* *CH2C(CH)OH → *CH2C(CH)O + *H over Rh(111): r2SCAN+rVV10//rev-vdW-DF2 (remark: the same calculation in rev-vdW-DF2 missed its lab check; the slab's lower magnetic state isn't used) intrinsic activation energy of the surface step, from the adsorbed reactant 0.86 eV
* amorphous Al2O3 with 7.2 OH/nm², reaction [C5H9O2]* + MoO2Cl2 → Cl* + [C5H9O2]MoO2Cl* at a full inhibitor layer of pivalic acid (bound by tBuCOOH + OH* → C5H9O2* + H2O; 3.6 per nm²), lateral cell area: 1.11 nm²: rev-vdW-DF2//r2SCAN+rVV10 (remark: not checked against measurements; a higher saddle may lie on the way; an unconfirmed saddle; one patch of a glass that a learned potential made; the slab has a lower form) ΔE‡ relative to the separated reactants 2.09 eV, transition-state energy relative to the adsorbed state 2.36 eV
* GaN (wurtzite), Zn content 16.7% and Ti content 16.7% of cation sites, (0001) film, εxx = εyy = -2%, single SQS cell (Ga32Zn8Ti8N48): DFT-PBEsol (remark: not checked against measurements) a-axis lattice parameter 3.147 angstrom, c lattice parameter 5.261 angstrom
* methylated amorphous SiO2 with 2.8 Si-CH3/nm² and 1.4 OH/nm² (model of SiOCH), reaction O-H* + SiHCl3 → O-SiCl3* + H2, lateral cell area: 1.45 nm²: r2SCAN+rVV10 (remark: this method missed its lab check on barriers; one patch of a glass that a learned potential made; the slab may have a lower form) transition-state energy relative to the adsorbed state 1.61 eV, ΔE‡ relative to the separated reactants 1.11 eV
* amorphous In-Ga-Zn-O (In:Ga:Zn = 1:3:2), O atom (bonded to 1 In and 3 Zn; 3.47 Å from the defect) at interstitial H (charge -1; as a hydroxyl; nearest metals Ga at 2.4 Å, Zn at 2.5 Å, In at 3.1 Å, Ga at 3.4 Å and Zn at 3.7 Å): DFT-r2SCAN (remark: not checked against measurements; a learned potential made the glass; it may ionize in a larger cell; metals trap two of the electrons, and in HSE06 such forms are almost never as stable as charge +1; without the cell's charged background, about 0.2 eV higher per unit of positive charge; with the core hole its sign may differ) O 1s XPS binding energy shift (initial-state approximation) referenced to the mean of all O sites in the defect-free film -0.35 eV, defect-induced initial-state shift in the O 1s binding energy of the same atom -0.09 eV
* beta-N4Si3, Ag at an interstitial site, minimum-energy configuration at every charge state: DFT-r2SCAN (remark: not checked against measurements) relaxation volume in charge state 0 5.1 Å3
* gas-phase ion-pair formation e⁻ + BCl3(py) → BCl2(py)⁺ + Cl⁻ + e⁻, py: pyridine: ωB97M-V//ωB97X-D3(BJ) (remark: not checked against measurements) thermochemical threshold at 0 K 6.15 eV
* the gas-phase ion-pair formation e⁻ + Si(OMe)4 → Si(OMe)3⁺ + OCH3⁻ + e⁻: CCSD(T)//ωB97X-D3(BJ) (remark: not checked against measurements) thermochemical threshold at 0 K 9.91 eV